Within RPBE//rev-vdW-DF2, the reaction Ir(hfac)(CO)2* → Ir(hfac)(CO)* + CO* on Ir(211) precovered with 5.5 H per nm² (1.82 nm² cell, hfac: hexafluoroacetylacetonate) is found to have a reaction barrier measured from the adsorbed reactant of 0.02 eV, an energy of the activated complex relative to the reactant in the gas phase of -0.18 eV and a coverage-induced shift of the transition-state energy from its clean-surface value, both relative to the gas phase of 1.46 eV.

Within r2SCAN+rVV10//rev-vdW-DF2, the reaction SiH(CH3)3* → SiH(CH3)2* + CH3* on Mo(110) precovered with 5.3 I per nm² (1.12 nm² cell) (remark: the same calculation in rev-vdW-DF2 missed its lab check on clean surfaces' barriers; the barrier may be too high, as the path starts above the reactants' lowest state; the layer rearranges into a higher form than its reference, and a lower one may exist; only an estimate, as no saddle converged) is found to have a reaction barrier measured from the adsorbed reactant of 1.00 eV, an energy of the activated complex relative to the reactant in the gas phase of 0.64 eV and a coverage-induced shift of the transition-state energy from its clean-surface value, both relative to the gas phase of 0.57 eV.